According to DFT (r2SCAN), LiLa2O2(PO4) [P2/c] has a formation energy of -3.21 eV/atom.

At the DFT (r2SCAN) level, KYGe4 [R-3m] shows a formation energy of -0.43 eV/atom.

At the DFT (r2SCAN) level, hexagonal TaC [P6<sub>3</sub>/mmc] shows a formation energy of -0.57 eV/atom. Experimentally, TaC (NaCl-type, Fm-3m) has a formation enthalpy of -140 kJ/mol.

At the DFT (r2SCAN) level, monoclinic AlAsO<sub>4</sub> [P2/c] shows a formation energy of -2.14 eV/atom. Experimentally, AlAsO4 (P3121) has a formation enthalpy of -1431.1 kJ/mol (298.15 K).

At the DFT (r2SCAN) level, K3BC2N2 [Cm] shows a formation energy of -0.25 eV/atom.

According to DFT (PBEsol), BaGe2B2O8 [P-3c1] has a formation energy of -2.28 eV/atom.

According to DFT (PBE), Cu2ZrIn [Fm-3m] has a formation energy of -0.24 eV/atom.

According to DFT (r2SCAN), hexagonal Ta<sub>3</sub>AsTe<sub>3</sub> [P6<sub>3</sub>/m] has a formation energy of -0.45 eV/atom.

According to r2SCAN+rVV10, rhombohedral LiSbF<sub>6</sub> [R-3] has a formation energy of -2.78 eV/atom.

At the DFT (r2SCAN) level, tetragonal Y<sub>2</sub>NiC<sub>2</sub> [I4/mmm] shows a formation energy of -0.33 eV/atom.

At the DFT (r2SCAN) level, orthorhombic KAlS<sub>2</sub> [Pna2<sub>1</sub>] shows a formation energy of -1.46 eV/atom.

At the DFT (r2SCAN) level, monoclinic YNb<sub>3</sub>S<sub>6</sub> [Cm] shows a formation energy of -1.65 eV/atom.

According to DFT (r2SCAN), monoclinic NaAlF<sub>4</sub> [C2] has a formation energy of -3.58 eV/atom.

According to DFT (r2SCAN), tetragonal Sr<sub>2</sub>RuH<sub>4</sub> [P4/mmm] has a formation energy of -0.51 eV/atom.

At the DFT (r2SCAN) level, CaPtSi3 [I4mm] shows a formation energy of -0.68 eV/atom.

At the DFT (r2SCAN) level, tetragonal Zn<sub>2</sub>NBr [I-42d] shows a formation energy of -0.50 eV/atom.

According to DFT (PBEsol), tetragonal InBi [P4/nmm] has a formation energy of -0.01 eV/atom.

At the DFT (r2SCAN) level, trigonal LaGeTaO<sub>6</sub> [P312] shows a formation energy of -2.92 eV/atom.

According to r2SCAN+rVV10, hexagonal Hf<sub>6</sub>CoTe<sub>2</sub> [P-62m] has a formation energy of -0.50 eV/atom.

At the DFT (r2SCAN) level, tetragonal TcIr<sub>3</sub>PtBe<sub>3</sub> [I4/mmm] shows a formation energy of -0.58 eV/atom.

According to r2SCAN+rVV10, Y2HgZn3 [P6/mmm] has a formation energy of -0.48 eV/atom.

According to r2SCAN+rVV10, Tc2C [P-3m1] has a formation energy of 0.23 eV/atom.

According to DFT (r2SCAN), tetragonal Y<sub>4</sub>Ge<sub>2</sub>C [I4/mmm] has a formation energy of -0.80 eV/atom.

At the DFT (r2SCAN) level, cubic Re<sub>2</sub>BeSi [Fm-3m] shows a formation energy of 0.01 eV/atom.

According to DFT (r2SCAN), SmHfN2 [R-3m] has a formation energy of -1.89 eV/atom.

According to DFT (r2SCAN), AcGe [Cmcm] has a formation energy of -0.79 eV/atom.

According to r2SCAN+rVV10, Ba2Zn3I [R-3m] has a formation energy of -0.66 eV/atom.

At the DFT (r2SCAN) level, cubic La<sub>3</sub>Sc [Pm-3m] shows a formation energy of 0.05 eV/atom.

According to DFT (r2SCAN), tetragonal LuAlF<sub>6</sub> [P4<sub>2</sub>/n] has a formation energy of -4.10 eV/atom.

At the rev-vdW-DF2 level, orthorhombic LaScSe<sub>3</sub> [Cmcm] shows a formation energy of -1.94 eV/atom.

At the r2SCAN+rVV10 level, monoclinic LiSnBr<sub>3</sub> [Cm] shows a formation energy of -1.14 eV/atom.

According to DFT (r2SCAN), tetragonal KAu<sub>5</sub>Cd<sub>4</sub> [P4/mmm] has a formation energy of -0.19 eV/atom.